When the reaction O-[C4H12NSi]* + HfCp2Me2 → O-Hf(C5H5)2Me* + [C4H12NSi]Me (HfCp2Me2 = bis(cyclopentadienyl)dimethylhafnium) at a full inhibitor layer of bis(dimethylamino)dimethylsilane (bound by SiMe2(NMe2)2 + H* → SiC4H12N* + C2H7N; 2.1 per nm²) on a-SiO2 with an OH site density of 4.1 sites/nm² (surface cell area 1.45 nm²) is calculated with optB88-vdW//r2SCAN+rVV10 (remark: not checked against measurements; one patch of a glass that a learned potential made; the slab has a lower form), the reaction energy with the products still adsorbed, referenced to the separated reactants is -1.22 eV and the ΔE, separated reactants → separated products is -0.39 eV.